When the Σ9 (111)/(-1-15)[1-10] asymmetric tilt grain boundary in rock-salt HfN is calculated with RPBE (remark: not checked against measurements; a lower structure may exist), the EGB is 1.470 J/m2.

When a single Cu adatom at a close-packed step, with W in every second site of its edge, of Cu(100) is calculated with r²SCAN+rVV10 (remark: this method missed its lab check on barriers; the added element's arrangement is assumed), the terrace hopping barrier, upper terrace is 0.653 eV, the Ea for hopping along the step foot is 0.292 eV, the energy barrier for an adatom at the upper step edge to hop down to the lower terrace is 0.653 eV, the ESB for a descending hop (descent transition state relative to terrace transition state) is -0.230 eV, the Eex for descent of the step (from the upper edge) is 0.183 eV and the ESB for descent by exchange (descent transition state relative to terrace transition state) is -0.700 eV.

We ran rev-vdW-DF2//r²SCAN+rVV10 on O3 on the bare (101) surface of anatase TiO2 (0.86 intact molecules per nm²) and found that its adsorption energy E_ads (negative = exothermic) is -0.46 eV.

We ran r²SCAN on HSE06 geometries on Sn on Hf's site next to a vacancy of O in monoclinic HfO2 (P21/c) (charge -1, spin 1/2, on the O site with 3 Hf at a mean 2.08 Å, about C1 symmetry, nucleus: Hf with 6 O at 2.03 to 2.19 Å, 3.4 Å from the atom with the most spin) (remark: the isotropic part lacks core polarization) and found that its A_iso(¹⁷⁷Hf) is 85.9 MHz and its dipolar ¹⁷⁷Hf hyperfine coupling constant T (A∥ = a_iso + 2T) is 5.61 MHz.

When the Kr–Sn pair (neutral atoms, isolated) (lowest state identified, atoms colliding head-on, vs. initial relative kinetic energy) is calculated with scalar-relativistic PBE0 (remark: not checked against measurements), the distance of closest approach at 1000 eV is 0.680 Å and the distance of closest approach at 3000 eV is 0.4783 Å.

When B_Ge–V_Si in zincblende SiGe (F-43m) (an ordered alloy, charge 0, spin 1/2, about Cs symmetry, nucleus: Si with 4 Ge at 2.40 to 2.41 Å, 2.4 Å from the atom with the most spin, mean of 2 alike) is calculated with DD-PBE0 on HSE06 geometries (remark: the isotropic part lacks core polarization), the isotropic ²⁹Si hyperfine parameter A_iso is -8.27 MHz and the axial spin-dipolar term b of the ²⁹Si A-tensor (A∥ = a_iso + 2b) is -4.07 MHz.

We ran unimolecular rate theory on ωB97M(2)//PBE0-D3(BJ) on gaseous Ti(C6H6)2 (10 Pa in 100 Pa of N2) (remark: the same calculation in ωB97M-V missed its lab check on main-group rates; the fastest channel needs a change of spin, so may be far slower; far from the other functionals; a ground state's spin is unsure) and found that its common logarithm of the upper bound to the total one-step unimolecular thermal decomposition rate in s⁻¹ at 100 °C is -28.9, its common logarithm of the upper bound to the total one-step unimolecular thermal decomposition rate in s⁻¹ at 200 °C is -18.5, its common logarithm of the upper bound to the total one-step unimolecular thermal decomposition rate in s⁻¹ at 300 °C is -11.7, its common logarithm of the upper bound to the total one-step unimolecular thermal decomposition rate in s⁻¹ at 400 °C is -7.0 and its conservative (lower-bound) decomposition temperature, total one-step unimolecular rate of 0.01 s⁻¹ is 550 °C.

When Hf on Si's site next to interstitial H in α-quartz SiO2 (P3221) (net spin 1 μB at charge 0 and 0 μB at charge -1, in a metastable form at charge -1) is calculated with DD-r²SCAN (remark: one charge is never the lowest (negative U); such values missed their lab check), the E_rel (q = 0, from the q = -1 geometry) is 2.06 eV and the E_rel (q = -1, from the q = 0 geometry) is 2.25 eV.

When a bilayer of WSSe (S-W-Se from the bottom) on WSe2 in AbA BaB stacking (sites lettered from the bottom, anions in capitals, strained to a common lattice) is calculated with rev-vdW-DF2 with spin-orbit coupling (remark: not checked against measurements), the VBM at K relative to the vacuum level above is -4.429 eV, the share of the VBM partial charge density in layer 1 from the bottom is 99 %, the share of the VBM partial charge density in layer 2 from the bottom is 1 %, the CBM energy at the K point referenced to the top-surface vacuum level is -3.738 eV, the contribution of layer 1 from the bottom to the conduction band minimum is 0.00 % and the contribution of layer 2 from the bottom to the conduction band minimum is 100 %.

When an In atom (bonded to 5 O at 2.12 to 2.17 Å) in In-Ga-Zn oxide (amorphous, 3:1:1 metal atomic ratio) (quenched sample no. 3, free of defects) is calculated with r²SCAN with semicore states (remark: such values missed their lab check, which had only other elements; a learned potential made the glass), the C_Q(¹¹⁵In) is 250 MHz.

We ran LAK on r²SCAN geometries on a Ga atom (neighbours O at 1.79, 1.83 and 1.85 Å; nearest metal Ga at 2.88 Å; 1.65 Å from the defect) at an O vacancy (charge +1; the missing O was bonded to 3 Ga; nearest metals Ga at 1.6 Å, Ga at 1.9 Å, Ga at 2.4 Å, Zn at 3.5 Å and Zn at 3.7 Å) in a-GaZnO (Ga:Zn = 1:2) (remark: not checked against measurements; a learned potential made the glass; the isotropic part lacks core polarization; this form is never the stable one in HSE06) and found that its ⁶⁹Ga isotropic hyperfine coupling constant is 875 MHz, its smallest-magnitude ⁶⁹Ga A-tensor principal value is 816 MHz, its ⁶⁹Ga HFC tensor principal value of intermediate magnitude is 821 MHz and its principal ⁶⁹Ga HFCC (largest in magnitude) is 988 MHz.

When the Ru_La defect in hexagonal La2O3 (P-3m1) (chemical potentials referenced to the elemental phases) is calculated with HSE06 (remark: an unsure finite-size correction; a hybrid suits this metal reservoir poorly; not checked against measurements), the formation energy at the VBM for charge state +5 is 1.03 eV.

When Ba/Ta co-substituted Pca2₁ ZrO2 (Ba on 3.12% of cation sites, Ta on 6.25% of cation sites) (fully relaxed (zero stress), one Zr29Ta2BaO64 SQS realization, single ferroelectric domain, Voigt axes 1 ∥ long lattice vector and 3 ∥ P counted from fluorite) is calculated with HSE06 (remark: not checked against measurements), the elastic stiffness constant C11 is 308 GPa, the elastic stiffness constant C22 is 378 GPa, the elastic stiffness constant C33 is 364 GPa, the elastic stiffness constant C23 is 126 GPa, the elastic stiffness constant C13 is 87 GPa and the elastic stiffness constant C12 is 121 GPa.

When t-phase HfO2 (P42/nmc) with 3.12% Be (cation-site basis) and 1.56% compensating O vacancies (O-site basis) (on a (111) polar-phase template at +2% epitaxial strain, in its own energetically favored orientation, one Hf31BeO63 quasirandom configuration) is calculated with r2SCAN (remark: the same calculation in r2SCAN+rVV10 missed its lab check; the tetragonal cell is distorted, and is tetragonal only on average), the direction-averaged clamped-strain static permittivity is 28.4, the zero-frequency out-of-plane permittivity, strain-clamped, with the fourfold axis roughly 55° from the film normal is 24.3, the minimum principal value of the static relative permittivity tensor at fixed strain is 20.5, the intermediate principal static κ at fixed strain is 27.6 and the largest principal low-frequency dielectric constant, clamped (fixed strain) is 37.2.

We ran ωB97X-D3(BJ) on gaseous Ga(OAc) (name: (acetato)gallium) and found that its Ga–O distance (center to ligand) is 2.134 Å and its angle subtended at Ga by two O atoms is 62 °.

We ran ωB97X-D3(BJ) on the gas-phase ligand exchange NbBr5 + SiH2Cl2 → NbBr4Cl + SiH2BrCl and found that its new Nb–Cl bond length in the first product is 2.30 Å, its Mayer bond index for the Nb-Cl bond formed in the first product is 1.14, its Hirshfeld charge of Nb in the first product is 0.63 e, its new Si–Br bond length in the second product is 2.20 Å, its Mayer bond order (MBO) of the newly formed Si–Br bond in the second product is 1.18 and its Hirshfeld partial charge q(Si) in the second product is 0.33 e.

We ran ωB97M-V//ωB97X-D3(BJ) on dissociative electron attachment to gas-phase NiCl2(AsH3) producing NiCl2⁻ and AsH3 (remark: not checked against measurements) and found that its thermochemical reaction threshold ΔE(0 K) is -2.35 eV.

When the reaction [C6H5S]* + HfCp(NMe2)3 → NMe2* + [C6H5S]Hf(C5H5)(NMe2)2 (HfCp(NMe2)3 = (cyclopentadienyl)tris(dimethylamido)hafnium) at a full inhibitor layer of benzenethiol (bound by PhSH + NH2* → C6H5S* + NH3; 3.4 per nm²), less one molecule per cell, on a-Si3N4 with an areal density of 4.3 per nm² for NH2 and 4.3 per nm² for NH (1.16 nm² surface unit cell) is calculated with rev-vdW-DF2//r²SCAN+rVV10 (remark: not checked against measurements; from a constrained structure, not a true saddle; its edge-sharing tetrahedra may be unusually reactive; one patch of a glass that a learned potential made; the slab has a lower form), the ETS relative to the separated reactants is 3.33 eV and the ETS − EIS, with the adsorbed state as initial state (IS) is 4.11 eV.

We ran HSE06 on r²SCAN+rVV10 geometries on Sc-doped polar orthorhombic Hf0.5Zr0.5O2 (Pca2₁) with Sc on 6.25% of cation sites and charge-compensating vacancies on 1.56% of O sites (zero stress, single Hf15Zr15Sc2O63 SQS, homogeneous polarization switching via the tetragonal phase) (remark: not checked against measurements) and found that its activation barrier for ferroelectric switching is 45.4 meV per formula unit.

We ran r²SCAN+rVV10 on MeOH adsorbed on Si(100)-(2×1), with one F on each dimer atom (0.85 intact molecules per nm²) and found that its net charge of the adsorbed species by Bader partitioning is 0.04 e and its vacuum level shift upon adsorption is -0.72 eV.

When gaseous CrCl3 (name: chromium trichloride) is calculated with B2GP-PLYP-D3(BJ)//ωB97X-D3(BJ) (remark: not checked against measurements; spin-contaminated), the IP_ad is 9.86 eV.

When the C_O defect in MgO (charge -2, atom: O with 6 Mg at 2.02 to 2.19 Å, 3.1 Å from the defect) is calculated with r2SCAN, the ground-state Bader charge of O is -1.68 e and the Bader charge difference Δq of O (defective minus pristine crystal) is -0.01 e.

When the gas-phase dissociative electron attachment e⁻ + Sn(NHMe)4 → Sn(NHMe)3 + NHMe⁻ is calculated with PBE0-D3(BJ)//ωB97X-D3(BJ) (remark: not checked against measurements), the thermochemical reaction threshold ΔE(0 K) is 2.24 eV.

We ran r²SCAN+rVV10//rev-vdW-DF2 on SiCl3OH* → SiCl3* + OH* on Si-terminated tetragonal WSi2(112) (remark: the same calculation in rev-vdW-DF2 missed its lab check; the saddle is mainly another motion than the bond's breaking) and found that its activation energy (Ea) relative to the adsorbed reactant state is 0.81 eV and its apparent activation energy relative to the gas-phase reactant is 0.21 eV.

We ran PBEsol on AlB2 (P6/mmm) (remark: not checked against measurements) and found that its (ħω_p,a)² is 70.4 eV² and its (ħω_p,c)² is 106 eV².

When an O atom (bonded to 1 Ga and 2 Zn at 1.83 to 2.04 Å) in underdense amorphous InGaZnO4 of density 4.75 g/cm³ (quenched sample no. 7, free of defects) is calculated with LAK on r²SCAN geometries (remark: such values missed their lab check; a learned potential made the glass), the nuclear quadrupole coupling constant C_Q of ¹⁷O is 4.22 MHz.

When BH2OH(a) → BHOH(a) + H(a) on the Mo(110) facet is calculated with r²SCAN+rVV10//rev-vdW-DF2 (remark: the same calculation in rev-vdW-DF2 missed its lab check), the activation energy (Ea) relative to the adsorbed reactant state is 0.31 eV and the apparent activation energy relative to the gas-phase reactant is -2.11 eV.

We ran transition-state theory on r²SCAN-D4//PBE0-D3(BJ) on the gas-phase reaction Ge(NEtMe)2 → GeH(NEtMe) + MeN=CHMe (remark: not checked against measurements) and found that its log10 k_uni (s⁻¹) in the high-pressure limit at 200 °C is -1.2, its log10 k_uni (s⁻¹) in the high-pressure limit at 300 °C is 1.5 and its log10 k_uni (s⁻¹) in the high-pressure limit at 400 °C is 3.3.

We ran RPBE//r²SCAN+rVV10 on the reaction ZrI* + 3 F* → Zr vacancy + ZrF3I(g) at a top Zr atom (originally bonded to 6 F) on β-ZrF4 (100) facet (surface unit cell of 1.54 nm²) (remark: not checked against measurements) and found that its energy change on desorption of the etch product is 0.42 eV.

When the aqueous cleavage of the Sn-O bond of Sn(OH)3-OZn(OH)(H2O)2 (a cluster model of an oxide of In, Ga, Zn or Sn, such as IGZO or ITO) by H3PO4 (3 further explicit waters, etchant at 1 mol/L, a path on which the metal first binds the new group) is calculated with LC-ωPBE-D3(BJ)/SMD//B3LYP-D4 (remark: this method missed its lab check; in ωB97M-V/SMD it lies below a neighboring minimum, so is no barrier from that side; includes the metal's uptake of water; the metal may hold too few waters; forms with a further bridge, which can be much lower, were left out), the TS2 free energy referenced to the free reactants (H-transfer step, T = 25 °C) is -115.4 kJ/mol.

We ran LAK on interstitial O in an Mo(110)-electroded amorphous SiO2 stack with an areal O excess of 1.8 nm⁻² (in the electrode, 3.3 Å from interface 1, 8.9×10¹³ cm⁻²) (remark: one site in one model; includes a wider rearrangement of the stack; not checked against measurements) and found that its defect formation energy for electrons exchanged with the electrode Fermi level, with respect to O2 molecules is -1.02 eV.

When a rutile TiO2 supercell (16 formula units) containing 1 oxygen vacancy and 2 Al substituting for Ti (one quasirandom supercell at zero stress, space group Cm, ideal rutile setting a ≤ b, single-domain response at constant strain and 0 K) is calculated with LDA (remark: the same calculation in r2SCAN+rVV10 missed its lab check; the cell is polar, so this may be a frozen ferroelectric's response; undoped rutile TiO2 comes out much too soft), the smallest eigenvalue of the static dielectric tensor is 67.4, the second-largest principal static dielectric constant is 152 and the highest principal value of the static permittivity tensor is 160.